Task: estimate the r2SCAN meta-GGA result for the Li–Mg complex ($\mathrm{Li_{Al}}$–$\mathrm{Mg_{Al}}$) in wurtzite aluminium nitride (global-minimum configuration found for each charge state) (remark: the pair may not be bound; not checked against measurements).
Answer: ε(-/2-) − E$_{v}$ 1.14 eV, ∂(ε(-1/-2) − E$_{VBM}$)/∂P -1 meV/GPa and pressure coefficient of the (-1/-2) transition level relative to the conduction band, as depth below the CBM 43 meV/GPa

Q: What does r2SCAN+rVV10 give for the band of the C-C stretch of CH3 bonded to C (mixed with the skeletal bend at C bonded to three C and Hf; 2 modes per cell) at the reacting site after the step O-H* + Hf(MeCp)2Me(OMe) → O-Hf(MeCp)2Me* + MeOH on α-cristobalite SiO2(101) with 4.9 single silanols per nm² (1.6 nm² cell) (remark: such values missed their lab check in r2SCAN+rVV10; the product may have lower forms)?
A: The minimum harmonic wavenumber among the band's modes is 639 cm-1 and the position of the band's highest-lying mode in the harmonic approximation is 643 cm-1.

Q: What does PBE0-D3(BJ)/SMD//B3LYP-D4 give for the reaction of the silicon oxynitride model cluster Si(OSiH$_{3}$)$_{2}$(NH$_{2}$)-NHSiH$_{3}$ with aqueous H$_{2}$F$_{3}$⁻ to break the Si–N bond (3 additional explicit water molecules, 1 M etchant, associative mechanism, second alternative to the lowest pathway found) (remark: this method missed its lab check; ωB97M-V's Si-N barriers are far below those from measured etch rates)?
A: The maximum Gibbs energy rise from the reactants or any minimum to a later transition state at 25 °C is 44.1 kJ/mol.

Q: What does r2SCAN on HSE06 geometries give for C on O's site next to Hf on Zr's site in monoclinic ZrO2 (space group P21/c) (charge +1, spin 1/2, on the O site with 3 Zr at a mean 2.09 Å, about C1 symmetry, nucleus: O with 3 Zr at 2.05 to 2.15 Å, 2.75 Å from the atom with the most spin) (remark: in a test radical the isotropic part was over 25% off the all-electron value)?
A: The ¹⁷O A$_{iso}$ is -9.12 MHz and the anisotropic ¹⁷O hyperfine coupling constant b (A∥ = a + 2b) is -4.07 MHz.

Q: What does r2SCAN meta-GGA give for Sc on Si's site next to interstitial H in 4H-SiC (space group P63mc) (4H polytype, charge 0, on the Si site with 4 C at 1.88 to 1.89 Å)?
A: The C Bader charge (one atom, 3.2 Å from the defect center) is -2.72 e, the C Bader charge (one atom, 3.3 Å from the defect center) is -2.72 e, the average partial charge from Bader analysis of 2 silicon atoms 3.7 Å away from the defect center is 2.71 e and the Si Bader charge (one atom, 3.8 Å from the defect center) is 2.73 e.

Task: estimate the LC-ωPBE-D3(BJ)/SMD//B3LYP-D4 with no outer waters result for the aqueous conversion of [Zr(C2H4NO2)(C2H5NO2)(OH)(H2O)3]²⁺ (pentagonal bipyramidal, singlet, ligand bound by 1 amine N and 2 carboxyl O, protonated at amine N) to [Zr(C2H5NO2)2(OH)2(H2O)3]²⁺ (pentagonal bipyramidal, singlet, ligand bound by 2 carboxyl O, protonated at amine N ×2) (balanced by liquid water; ligand, in any protonation state: glycinate) (remark: not checked against measurements).
Answer: standard Gibbs energy difference (products − reactants) at 25 °C 33.8 kJ/mol

Q: What does ωB97X-D3(BJ) give for the gas-phase ligand-exchange reaction NbI$_{5}$ + SiH$_{2}$Cl$_{2}$ → NbHI$_{4}$ + SiHCl$_{2}$I?
A: The reacting Nb-I bond length in reactant 1 is 2.60 angstrom, the Nb–I Mayer bond order in the first reactant (reacting bond) is 1.27, the Hirshfeld partial charge on the Nb atom of the first reactant is 0.46 e, the bond distance d(Si–H) (reactant 2, reacting bond) is 1.47 angstrom, the Si-H Mayer BO (reacting bond, reactant 2) is 0.94 and the Hirshfeld charge of the silicon atom in the second reactant is 0.35 e.

Q: What does r2SCAN meta-GGA give for one Br atom captured by the Al monovacancy in Al$_{3}$Ni$_{2}$ (space group P$\bar{3}$m1) (most favorable of the nonequivalent Al sites, Br surrounded by 5 Ni and 3 Al atoms) (remark: rough, from a coarse k-mesh)?
A: The relaxation volume is 7.8 Å3.